Computed values

We ran r2SCAN meta-GGA on Sc2Pd8As (P4/mmm) and found that its resistivity times mean free path along worst axis is 45.7 ×10⁻¹⁶ Ω m². We ran r2SCAN meta-GGA on CdAg<sub>3</sub>Na<sub>2</sub> (R-3m) and found that its resistivity times mean free path along worst axis is 21.1 ×10⁻¹⁶ Ω m². We ran r2SCAN meta-GGA on AuBaGe<sub>2</sub> (Cmcm) and found that its resistivity times mean free path along worst axis is 190 ×10⁻¹⁶ Ω m². When In<sub>2</sub>RhLa<sub>6</sub> (P-62m) is calculated with r2SCAN meta-GGA, the resistivity times mean free path along worst axis is 62.1 ×10⁻¹⁶ Ω m². We ran r2SCAN meta-GGA on Pd8Te (I4/mmm) and found that its resistivity times mean free path along worst axis is 10.9 ×10⁻¹⁶ Ω m². We ran r2SCAN+rVV10 on germanium telluride (R-3m) and found that its resistivity times mean free path along worst axis is 321 ×10⁻¹⁶ Ω m². We ran r2SCAN meta-GGA on Ba3Pt4Ga4 (Cmcm) and found that its resistivity times mean free path along worst axis is 37.9 ×10⁻¹⁶ Ω m². When Pd<sub>7</sub>MnAs<sub>2</sub>Te<sub>2</sub> (I4/mmm) is calculated with r2SCAN meta-GGA, the resistivity times mean free path along worst axis is 37.1 ×10⁻¹⁶ Ω m² and the spin polarisation of current is 0.0 %.